DFT results

We ran DFT (r2SCAN) on the sodium tantalum tungsten oxide NaTaWO₆ [R3] and found that its density is 7.05 g/cm³, its energy above competing phases is 20 meV/atom and its cohesive energy is 6.41 eV/atom.
We ran r²SCAN+rVV10 on TaNiPt₂ intermetallic [I4/mmm] and found that its density is 18.24 g/cm³, its energy above competing phases is -59 meV/atom, its cohesive energy is 7.06 eV/atom and its states at Fermi level is 0.39 per eV per atom.